First-principles data

ZrAgGa2 [P4/mmm] (at 1.5 GPa) was studied in DFT (LDA), where its electronic DOS in a window of about ±0.2 eV centered on the Fermi energy equals 0.343 states/eV per atom and its avg. Fermi velocity vF equals 6.391 10⁵ m/s.
Within revTPSS, BaMg3C4N8 [R-3m] (remark: doubtful: it includes the strain energy of another functional's geometry) is found to have an enthalpy of mixing ΔH_mix from the R-3m end members MgCN2 and BaCN2 of 108.0 meV per atom.
Cr2Sn3Ge [Amm2, No. 38] was studied in optB88-vdW, where its electronic DOS in a window of about ±0.4 eV centered on the Fermi energy equals 0.646 states/eV per atom and its enthalpy of mixing ΔH_mix from the I4/mmm end members CrSn2 and CrGe2 equals 30.01 meV per atom.
Ba2NbSnO6 [P4/mmm, No. 123] was studied in DFT (r2SCAN), where its electronic DOS in a window of about ±0.2 eV centered on the Fermi energy equals 0.314 states/eV per atom, its Hill shear modulus equals 85.77 GPa, its Young's modulus (Voigt–Reuss–Hill average) equals 201.0 GPa, its elastic constant C11 equals 218.6 GPa, its elastic constant C12 equals 21.93 GPa and its elastic constant C13 equals 51.87 GPa.
TiNbMoZn [P4mm, No. 99] (-1% uniaxial strain along [001]) was studied in hybrid DFT (HSE06), where its electronic DOS in a window of about ±0.2 eV centered on the Fermi energy equals 0.635 states/eV per atom, its avg. Fermi velocity vF equals 3.538 10⁵ m/s, its elastic strain energy equals 0.731 meV per atom and its uniaxial stress (tension positive) equals -1.654 GPa.
Mg2Hg2Se3Te [R3m, No. 160] was studied in PET-OMAD-S (machine-learned potential), where its ΔEf equals -0.61 eV atom⁻¹.
Au3In [Pm-3m, No. 221] (on the lattice of Pd3In) was studied in r2SCAN+rVV10, where its electronic DOS in a window of about ±0.2 eV centered on the Fermi energy equals 0.265 states/eV per atom and its avg. Fermi velocity vF equals 13.27 10⁵ m/s.
CaLaAuZn [F-43m, No. 216] was studied in SOGGA, where its bulk modulus equals 60 GPa.
SrNi2Sb2 [P-3m1, No. 164] was studied in DFT (r2SCAN) (remark: without LO-TO splitting), where its highest-frequency Γ mode without LO–TO splitting equals 223 cm^-1.
Sn2Ta2O7 [C2/m, No. 12] was studied in hybrid DFT (HSE06), where its computed E_gap equals 2.67 eV.
Within DFT (r2SCAN), Pb3ZnSTeSe2 [Amm2, No. 38] is found to have a ΔEf of -0.55 eV atom⁻¹.
Within r2SCAN+rVV10, Mo2GeSi3 [Amm2, No. 38] is found to have a computed E_gap of 0.00 eV.
Within PET-OMat-S+D3(BJ) (machine-learned potential), Cd3Se2S [Cmc21] is found to have a Tr(κL)/3 at 300 K of 5.188 W/(m·K) and a directionally averaged lattice thermal conductivity at 300 K without isotope scattering of 5.321 W/(m·K).
Within DFT (PBEsol), BeHg3S2Se2 [Fmm2, No. 42] is found to have a Hill shear modulus of 21.23 GPa, a Young's modulus (Voigt–Reuss–Hill average) of 57.13 GPa, an ω_max(Γ) of the simulation cell of 522.2 cm^-1, an enthalpy of mixing ΔH_mix from the P-4m2 end members Be2SSe and Hg2SSe of 23.16 meV per atom, a VRH Poisson's ratio of 0.345 and an isotropic aggregate VP of 3.494 km/s.
MgIn2HfO6 [R3, No. 146] (-4.5% uniaxial strain along [11-20], other dimensions held) was studied in DFT (r2SCAN) (remark: without LO-TO splitting), where its highest-frequency Γ mode without LO–TO splitting equals 711 cm^-1.
Within PET-MAD-S 1.6 (machine-learned potential), CsNaAu2F8 [Imm2, No. 44] (remark: without LO-TO splitting) is found to have a highest-frequency Γ mode without LO–TO splitting of 604 cm^-1.
InBN2 [P-4m2] (-0.75% biaxial strain in the (110) plane) was studied in DFT (PBEsol), where its elastic strain energy equals 1.344 meV per atom and its half-trace of the in-plane stress tensor (compression negative) equals -2.751 GPa.
Within DFT (r2SCAN), K3HCl2 [P-3m1, No. 164] (+0.75% uniaxial strain along [11-20]) is found to have a frequency of the lowest Γ-point optical mode (negative values denote imaginary frequencies) of 67.65 cm^-1, an ε∞ (isotropic average) of 2.340 and a static refractive index n(0) averaged over directions of 1.530.
B20 RuGe (+2% uniaxial strain along [111]) was studied in PET-OMat-S (machine-learned potential), where its V/N equals 14.8 Å³/atom.
Zr2RuHg [P4/mmm, No. 123] was studied in hybrid DFT (HSE06), where its elastic constant C13 equals 117.0 GPa, its elastic constant C33 equals 180.3 GPa, its elastic constant C44 equals 43.79 GPa, its VRH Poisson's ratio equals 0.342, its isotropic aggregate VP equals 4.537 km/s and its polycrystalline transverse sound velocity equals 2.225 km/s.
Within rVV10, Cs2SnBr3ClI2 [Fmm2, No. 42] (remark: doubtful: it includes the strain energy of another functional's geometry) is found to have a ΔEf of -1.47 eV atom⁻¹.
Within DFT (r2SCAN), ZrRu2Sn [Fm-3m] (remark: without LO-TO splitting) is found to have a highest-frequency Γ mode without LO–TO splitting of 215 cm^-1.
Within hybrid DFT (HSE06), GaVO4 [I-4, No. 82] is found to have a computed smallest valence-to-conduction band gap at the same k-point of 5.335 eV.
Within PET-OMat-S (machine-learned potential), La2NiPd [P4/mmm, No. 123] is found to have a frequency of the lowest Γ-point optical mode (negative values denote imaginary frequencies) of 35.73 cm^-1.